Calculated properties

We ran vdW-DF3-opt2 on the (10-10) surface plane of CaCuSn in P-62m (19.1 Å slab) and found that its calculated E_gap is 0.0 eV.

We ran vdW-DF3-opt1 on the (010) surface plane of LaScC in Pmmn (9.2 Å slab) (remark: doubtful: it includes the strain energy of another functional's geometry) and found that its surface energy γ is 1.0 J/m2.

When the (110) surface of CdZnO2 in Cmc21 (9.1 Å film) is calculated with r²SCAN (remark: doubtful: the cells may differ in a second way, such as a distortion that only some of them made, so their differences needn't come from the stated change), the surface energy γ is 1.0 J/m2.

We ran TM on CaMg3Mo4O16 in C2 (remark: doubtful: it includes the strain energy of another functional's geometry) and found that its mixing enthalpy with respect to P2/c MgMoO4 and P2/c CaMoO4 is 29.03 meV atom⁻¹.

We ran r2SCAN+SOC on Pd6SnSb2 in P-62m and found that its formation energy from the elements is -0.5 eV atom⁻¹.

When the (0001) surface plane of body-centered cubic V (10.6 Å slab) is calculated with PBEsol, the surface energy γ is 3.0 J/m2. When V (bcc, Im-3m) is measured, the mean surface energy is 2.5 J/m².

When Li6AsPS2Se6 in Cm is calculated with HSE06, the crystal density is 3.163 g cm⁻³, the average nearest-neighbour interatomic distance is 2.293 Å, the lattice parameter along the a axis is 10.55 Å, the lattice parameter b is 8.269 Å, the c is 8.249 Å and the ∠(a, c) of the conventional cell is 90.87 deg.

When the (001) surface plane of CaScCuSe3 in P21/m (16.9 Å slab) is calculated with optB88-vdW, the valence band maximum below the vacuum level is 5.0 eV.